Simulation summary

| Formula | Space group | Method | Result |
|---|---|---|---|
| La₂PdGa₃ | P6₃/mmc | r²SCAN | interband contribution to ε2 at 3 eV 13; interband contribution to ε2 at 5 eV 9.1 |
| AgSbSe2 | I41/amd | r²SCAN | interband contribution to ε2 at 0.5 eV 65; interband contribution to ε2 at 0.75 eV 56; interband contribution to ε2 at 1 eV 46; interband contribution to ε2 at 1.25 eV 29; interband contribution to ε2 at 1.5 eV 17; interband contribution to ε2 at 2 eV 21 |
| TaMoIr₂ | I4/mmm | r²SCAN | interband contribution to ε2 at 3 eV 24; interband contribution to ε2 at 5 eV 14 |
| Mg₄Pt₇Ga₆ | Im3̄m | r²SCAN | interband contribution to ε2 at 3 eV 12; interband contribution to ε2 at 5 eV 6.9 |
| SrZn₂GaSn | I4mm | r²SCAN | interband contribution to ε2 at 0.5 eV 25; interband contribution to ε2 at 0.75 eV 20; interband contribution to ε2 at 1 eV 13; interband contribution to ε2 at 1.25 eV 19; interband contribution to ε2 at 1.5 eV 21; interband contribution to ε2 at 2 eV 22 |
| ErPt2 | Fd-3m | r²SCAN | interband contribution to ε2 at 3 eV 14; interband contribution to ε2 at 5 eV 6.1 |
| Sc₃SbN₂ | P6₃/mmc | r²SCAN | interband contribution to ε2 at 0.5 eV 24; interband contribution to ε2 at 0.75 eV 33; interband contribution to ε2 at 1 eV 38; interband contribution to ε2 at 1.25 eV 33; interband contribution to ε2 at 1.5 eV 17; interband contribution to ε2 at 2 eV 9.1 |
| CaYAg₆ | C2/m | r²SCAN | interband contribution to ε2 at 0.5 eV 96; interband contribution to ε2 at 0.75 eV 48; interband contribution to ε2 at 1 eV 32; interband contribution to ε2 at 1.25 eV 19; interband contribution to ε2 at 1.5 eV 10; interband contribution to ε2 at 2 eV 7.4 |
| In₂Ta₃S₆ | R32 | r²SCAN | interband contribution to ε2 at 3 eV 9.6; interband contribution to ε2 at 5 eV 10 |
| Ta2PtTe6 | C2/m | r²SCAN+rVV10 | interband contribution to ε2 at 0.5 eV 39; interband contribution to ε2 at 0.75 eV 20; interband contribution to ε2 at 1 eV 14; interband contribution to ε2 at 1.25 eV 12; interband contribution to ε2 at 1.5 eV 12; interband contribution to ε2 at 2 eV 9.9 |
| BaIr₂AsP | I4mm | r²SCAN | interband contribution to ε2 at 0.5 eV 3.5; interband contribution to ε2 at 0.75 eV 5.1; interband contribution to ε2 at 1 eV 9.4; interband contribution to ε2 at 1.25 eV 14; interband contribution to ε2 at 1.5 eV 12; interband contribution to ε2 at 2 eV 11 |
| SmRu₂CP | Cmcm | r²SCAN | interband contribution to ε2 at 3 eV 16; interband contribution to ε2 at 5 eV 9.2 |
| arsenopyrite-type CoSb₂ | - | r²SCAN | interband contribution to ε2 at 0.5 eV 3.9; interband contribution to ε2 at 0.75 eV 16; interband contribution to ε2 at 1 eV 19; interband contribution to ε2 at 1.25 eV 20; interband contribution to ε2 at 1.5 eV 19; interband contribution to ε2 at 2 eV 27 |
| ScMgGa | P6₃/mmc | r²SCAN | interband contribution to ε2 at 3 eV 14; interband contribution to ε2 at 5 eV 6.5 |
| TiCrGaC | P6̄m2 | r²SCAN | interband contribution to ε2 at 0.5 eV 21; interband contribution to ε2 at 0.75 eV 27; interband contribution to ε2 at 1 eV 35; interband contribution to ε2 at 1.25 eV 27; interband contribution to ε2 at 1.5 eV 22; interband contribution to ε2 at 2 eV 23 |
| PtZn2Ga | P63/mmc | r²SCAN | interband contribution to ε2 at 0.5 eV 32; interband contribution to ε2 at 0.75 eV 19; interband contribution to ε2 at 1 eV 11; interband contribution to ε2 at 1.25 eV 5.9; interband contribution to ε2 at 1.5 eV 7.0; interband contribution to ε2 at 2 eV 15 |
| MgTiCu₄Zn₂ | P4/mmm | r²SCAN | interband contribution to ε2 at 0.5 eV 90; interband contribution to ε2 at 0.75 eV 38; interband contribution to ε2 at 1 eV 35; interband contribution to ε2 at 1.25 eV 24; interband contribution to ε2 at 1.5 eV 20; interband contribution to ε2 at 2 eV 15 |
| MgCu4Zn8 | I4/mmm | r²SCAN | interband contribution to ε2 at 0.5 eV 110; interband contribution to ε2 at 0.75 eV 93; interband contribution to ε2 at 1 eV 97; interband contribution to ε2 at 1.25 eV 62; interband contribution to ε2 at 1.5 eV 50; interband contribution to ε2 at 2 eV 25 |
| BaAu₃Ga | P4/nmm | r²SCAN | interband contribution to ε2 at 0.5 eV 77; interband contribution to ε2 at 0.75 eV 46; interband contribution to ε2 at 1 eV 29; interband contribution to ε2 at 1.25 eV 20; interband contribution to ε2 at 1.5 eV 12; interband contribution to ε2 at 2 eV 11 |
| Ti4TaRh5 | P4/mmm | r²SCAN | interband contribution to ε2 at 0.5 eV 93; interband contribution to ε2 at 0.75 eV 47; interband contribution to ε2 at 1 eV 38; interband contribution to ε2 at 1.25 eV 32; interband contribution to ε2 at 1.5 eV 31; interband contribution to ε2 at 2 eV 22 |
| Sr₃Au₂Ga₃ | Cmcm | r²SCAN | interband contribution to ε2 at 0.5 eV 76; interband contribution to ε2 at 0.75 eV 43; interband contribution to ε2 at 1 eV 32; interband contribution to ε2 at 1.25 eV 22; interband contribution to ε2 at 1.5 eV 16; interband contribution to ε2 at 2 eV 12 |
| FePt₄CuGa₂ | P4/mmm | r²SCAN | interband contribution to ε2 at 0.5 eV 13; interband contribution to ε2 at 0.75 eV 23; interband contribution to ε2 at 1 eV 25; interband contribution to ε2 at 1.25 eV 21; interband contribution to ε2 at 1.5 eV 19; interband contribution to ε2 at 2 eV 16 |
| Pd₈P₂S | C2/m | r²SCAN | interband contribution to ε2 at 0.5 eV 65; interband contribution to ε2 at 0.75 eV 48; interband contribution to ε2 at 1 eV 35; interband contribution to ε2 at 1.25 eV 28; interband contribution to ε2 at 1.5 eV 21; interband contribution to ε2 at 2 eV 15 |
| Y₃TiPd₁₂ | P4/mmm | r²SCAN | interband contribution to ε2 at 3 eV 27; interband contribution to ε2 at 5 eV 9.1 |